Computed values

Calculations on the reaction PhCOOH → C7H5O2* + H* (by O-H scission; PhCOOH = benzoic acid) on amorphous Al2O3 with 7.2 OH/nm² (1.11 nm² cell) with optB88-vdW//r²SCAN+rVV10 (remark: not checked against measurements; one patch of a glass that a learned potential made; other bonds change too; the slab has a lower form) yield a ΔE, separated reactants → adsorbed products, annealed surface of -1.78 eV.
With RPBE + transition-state theory with r²SCAN vibrations, we obtain for AlHf in Cmcm (0.2 at.% excess Hf) (remark: the same calculation in r2SCAN missed its lab check on diffusion in compounds; a lower path may exist) an Ea of the formula-unit net-transport diffusivity (not tracer) at 300 °C, ∥ b of 5.05 eV, a log10[Df.u. (cm² s⁻¹)] for net mass transport, not tracer diffusion, at 100 °C, ∥ b of -66.8, a log10[Df.u. (cm² s⁻¹)] for net mass transport, not tracer diffusion, at 300 °C, ∥ b of -43.0 and a log10[Df.u. (cm² s⁻¹)] for net mass transport, not tracer diffusion, at 400 °C, ∥ b of -36.4.
With r²SCAN with HSE06 band edges, we obtain for substitutional sodium on the boron site in zinc-blende BP in F-43m (remark: a charge may not be stable) a most positive stable charge state of 2 e and a minimum stable charge q_min of -2 e.
With HSE06 + Boltzmann transport with a constant mean free path, we obtain for Cd2SrGe2 in I4/mmm (r2SCAN structure) (remark: the same calculation in r2SCAN missed its lab check; the mean Hall coefficient's sign depends on the scattering that is assumed) a normal Hall coefficient at 295 K (low field along a, negative for n-type conduction) of -1.54 ×10⁻¹⁰ m³/C, an ordinary weak-field Hall coefficient at 295 K with the field along the c axis (negative for electron-like carriers) of -0.399 ×10⁻¹⁰ m³/C and an ordinary RH at 295 K (low-field limit, directional average, negative if electron-like) of -1.16 ×10⁻¹⁰ m³/C.
Calculations on substitutional silver on the tungsten site in WC in P-6m2 (rich limits set by the pure elements or spontaneous vacancies, ignoring other compounds) with RPBE on r²SCAN geometries (remark: not checked against measurements) yield a solution energy of Ag under W-rich conditions, relative to bulk Ag of 5.64 eV and a solution energy of Ag under C-rich conditions, relative to bulk Ag of 5.23 eV.
Calculations on adsorbed SiH4 on a bare monoclinic HfO2 (-111) surface (coverage 0.76 per nm², intact) with r²SCAN+rVV10 (remark: at best metastable, as a reacted form is lower in r2SCAN+rVV10) yield an E_def,surf of 0.95 eV, a molecular deformation energy on adsorption of 1.62 eV, an interaction energy (E_int) of the distorted fragments, adsorbate and surface of -3.37 eV, a dispersion component of the adsorption energy from the nonlocal correlation functional of -0.26 eV, a zero-point energy change upon adsorption (ΔZPE) of 0.12 eV and a highest adsorbate harmonic frequency of 2217 cm-1.
With r²SCAN+rVV10, we obtain for barium-doped Hf0.5Zr0.5O2 in the polar Pca2_1 phase, Ba on 6.25% of cation sites with compensating V_O on 3.12% of O sites ((001) film at -2% biaxial strain, one quasi-random Hf15Zr15Ba2O62 cell, single domain, axis 1 the long one and 3 along the polarization as counted from fluorite) (remark: not checked against measurements) a C44 of 90 GPa, a C55 of 90 GPa and a C66 of 123 GPa.
With ωB97M-V//ωB97X-D3(BJ), we obtain for the gas-phase dissociative electron attachment e⁻ + ZnCl2(NHMe2) → ZnCl(NHMe2) + Cl⁻ (remark: not checked against measurements) a thermochemical threshold Eth(0 K) of 1.11 eV.
Calculations on the Si vacancy on Mo/Si-terminated A15 Mo3Si(211) (ideal cut, lowest-energy termination) with RPBE + transition-state theory with r²SCAN vibrations (remark: the same calculation in r2SCAN missed its lab check on pure metals' adatoms; a lower path may exist; this ideal face wouldn't be stable in equilibrium) yield a log10 of the defect diffusivity perpendicular to [01-1] in cm²/s at 300 °C of -18.1, a log10 of the surface-layer thickness–diffusivity product for mass transport (δD, cm^3 s^-1), 100 °C, across [01-1], at exact stoichiometry of -64.0, a log10 of the surface-layer thickness–diffusivity product for mass transport (δD, cm^3 s^-1), 300 °C, across [01-1], at exact stoichiometry of -44.7 and a log10 of the surface-layer thickness–diffusivity product for mass transport (δD, cm^3 s^-1), 400 °C, across [01-1], at exact stoichiometry of -39.4.
With transition-state theory on HSE06-D3(BJ)//r²SCAN+rVV10, we obtain for the reaction O-WF5* + SiH4 → O-WHF4* + SiH3F (ligand swap with a co-reactant; following O-H* + WF6 → O-WF5* + HF; the grafted W is bonded to one O of the surface) on α-cristobalite SiO2(101) with 4.9 single Si-OH groups per nm² (1.63 nm² cell) (remark: not checked against measurements) a log10 of the rate coefficient in s⁻¹ for crossing the barrier out of the adsorbed state at 300 °C of 0.6 and a log10 of the rate coefficient in s⁻¹ for crossing the barrier out of the adsorbed state at 400 °C of 2.1.
With DFT-r2SCAN, we obtain for substitutional sodium on the aluminum site in B3 AlAs (remark: this charge state isn't settled) a net atomic charge of Na from Bader analysis, defect charge state 0 of 0.81 e.
With PBEsol (partly with r²SCAN force constants) + T-matrix and Boltzmann transport, we obtain for substitutional arsenic on the aluminum site in zinc-blende AlP (charge +2, no free-carrier scattering, 1e20 defects/cm³) (remark: the same calculation in r2SCAN missed its lab check on dopants that give free carriers; the defect's scattering is probably a little low) a mean defect scattering rate of 1 THz phonons of 0.17 ns⁻¹, a mean defect scattering rate of 1.5 THz phonons of 1.1 ns⁻¹, a mean defect scattering rate of 2 THz phonons of 4.4 ns⁻¹, a mean defect scattering rate of 3 THz phonons of 43 ns⁻¹, a mean defect scattering rate of 4 THz phonons of 79 ns⁻¹ and a mean defect scattering rate of 6 THz phonons of 40 ns⁻¹.